| formula | symmetry | system | functional | surface energy [J/m2] |
|---|---|---|---|---|
| IrNi | C2/m | (001) facet, top layer Ni, then Ir | DFT-r2SCAN | 2.65 |
| Zr8O3N | C2/m | (110) facet, top layer a half layer of O, then 2 Zr | DFT-r2SCAN | 1.89 |
| Y6Ge2Te3S | C2/m | (100) facet, top layer Y, then GeTe | r2SCAN+rVV10 | 0.84 |
| C14 Zn2Ti | - | (10-10) facet, top layer Ti2Zn, then 2 Zn | DFT-r2SCAN | 1.72 |
| Sc4SiS2 | Cmcm | (001) facet, top layer a half layer of Sc, then S, Sc and ScSi | DFT-r2SCAN | 1.21 |
| orthorhombic FeGaO3 | Pna21 | (100) surface, ending in O (out of 3 O) over 2 O (out of 3 O) and Fe2Ga2O3 | r2SCAN+U | 1.78 |
| FeW2B2 | P4/mbm | (201) facet, top layer B, then W | DFT-r2SCAN | 2.99 |
| spinel copper cobalt sulfide | - | (111) facet, top layer a half layer of Co, then Cu | DFT-r2SCAN | 1.12 |
| tetragonal Nb3Si | - | (001) facet, top layer Nb (out of NbSi), then Si (out of NbSi) and Nb | DFT-r2SCAN | 2.52 |
| SnRuPr | Pnma | (001) facet, top layer Pr, then Sn | DFT-r2SCAN | 1.31 |
| C12H24MgO2 | P-1 | (001) facet, top layer H, then H2C | r2SCAN+rVV10 | 0.58 |
| AgPSe | Pnma | (011) facet, top layer AgP, then Se | DFT-r2SCAN | 0.26 |
| AuMn | P4/mmm | (100) facet, top layer a half layer of Au, then Mn | DFT-r2SCAN | 1.58 |
| SrCaSn | Pnma | (101) surface, ending in SrSn over Sr | DFT-r2SCAN | 0.70 |
| GaIrRuZr | F-43m | (100) facet, top layer a half layer of RuIr, then ZrGa | DFT-r2SCAN | 2.49 |
| anti-Th3P4-type Bi3La4 | - | (110) facet, top layer a half layer of La, then Bi | r2SCAN+rVV10 | 1.05 |
| InPd2Sr5 | I4/mcm | (101) facet, top layer a half layer of Sr, then Sr and Pd | DFT-r2SCAN | 0.57 |
| RhTiSi | Pnma | (001) facet, top layer Ti, then Si | DFT-r2SCAN | 2.56 |
| InCa | Pm-3m | (111) facet, top layer a half layer of In, then Ca | DFT-r2SCAN | 0.80 |
| Zn2PdCa2 | Immm | (001) facet, top layer Ca, then PdZn2 | DFT-r2SCAN | 0.63 |
| La5NiGa2 | Pbam | (100) surface, ending in La over La and Ga | DFT-r2SCAN | 0.80 |
| Sc3As2S | P-3m1 | (10-12) facet, top layer Sc3As2S, then Sc3As2S | DFT-r2SCAN | 0.69 |
| K2SrNb6Cl18 | R-3 | (0001) surface, ending in half a plane of Sr over KCl3 | DFT-r2SCAN | 0.22 |
| TiAlCe3S7 | P63 | (10-10) facet, top layer S, then S and Ce | DFT-r2SCAN | 0.75 |
| cubic silicon diarsenide | - | (201) facet, top layer As, then As and 2 Si | DFT-r2SCAN | 0.62 |
| dithorium oxide phosphate (Th2O(PO4)2) | Cmce | (001) facet, top layer O, then P | DFT-r2SCAN | 0.93 |
| LaCoZn2 | Cmcm | (100) surface, ending in LaCoZn2 over LaCoZn2 | DFT-r2SCAN | 1.18 |
| Al2Pd | Fm-3m | (100) facet, top layer a half layer of Pd, then 2 Al | DFT-r2SCAN | 1.64 |
| TlLuSe2 | R-3m | (01-12) surface, ending in Se over TlLu | r2SCAN+rVV10 | 0.71 |
| Cr2Sm2C3 | C2/m | (001) facet, top layer Sm, then C | DFT-r2SCAN | 1.29 |
| In2Pd4YSr | P-6m2 | (0001) facet, top layer a half layer of Sr, then Pd | DFT-r2SCAN | 0.88 |
| SmIr3B2 | P6/mmm | (10-11) surface, ending in half a plane of Ir over B | DFT-r2SCAN | 1.83 |